Simulation summary

monoclinic Hf₄Ir₃Au (No. 6) | r2SCAN | average DOS within approximately ±0.2 eV of the Fermi level 0.605 states/eV per atom
tetragonal Cr₄BC (No. 97), +1.6% biaxial strain parallel to (001) | r2SCAN | average DOS within approximately ±0.2 eV of the Fermi level 0.788 states/eV per atom | energy relative to the unstrained structure 8.109 meV/atom | mean in-plane stress σ∥ (positive = tensile) 8.886 GPa
tetragonal CuTlSe₂ (No. 115) | MACE-MPA-0 (machine-learned potential) | c44 12.02 GPa | polycrystalline Poisson's ratio ν (Hill average) 0.380 | speed of sound (longitudinal, polycrystalline) 2.931 km/s | shear sound speed (polycrystalline) 1.289 km/s | ΘD (elastic) 145.1 K
K2Au2SnTe4 (C222) | PET-MAD-S 1.6 (machine-learned potential) (remark: without LO-TO splitting) | top zone-centre optical mode 177 cm-1
monoclinic AgCu₃Se₂ (No. 12) | HSE06 (remark: doubtful: it includes the strain energy of another functional's geometry) | formation energy from the elements -0.18 eV/atom
Li2TaBiSe6 (R-3) | PBEsol (remark: doubtful) | cell parameter along the c axis 16.93 Å
NiWSe4 (P2/c), -0.75% uniaxial strain along [100] | PBEsol | average DOS within approximately ±0.4 eV of the Fermi level 0.626 states/eV per atom | energy relative to the unstrained structure 0.313 meV/atom | uniaxial stress (+ tensile, − compressive) -0.687 GPa
CrO2 (R3m) | r2SCAN+D3(BJ) | ρ 4.867 g/cm3 | mean nearest-neighbour distance 1.896 Å | unit cell dimension a 2.608 Å | cell parameter along the c axis 14.59 Å | average distance from the Cr site to its 6 nearest neighbors 1.896 Å; vs measured: CrO2 (P42/mnm): density = 4.9 g/cm³
tetragonal TaIr₃ (No. 139) | RPA@r2SCAN | E − E(Pm-3m) 68.36 meV/atom
monoclinic Sr₃IrC₃P₂N (No. 6) | HSE06 | formation energy from the elements -0.39 eV/atom
tetragonal K₂UO₄ (No. 139) | AK13 | ε∞ (isotropic average) 3.509 | static refractive index n(0) averaged over directions 1.873 | extraordinary minus ordinary refractive index -0.309
trigonal Mg₄S₂SeTe (No. 156) | PBEsol | ΘD (elastic) 250.2 K